Simulation summary

crystal, symmetry, functional, atomic volume [Å^3/atom]
Li-Al-Pt-Ni compound Li2Al4PtNi, R-3m, DFT-PBE, 13.4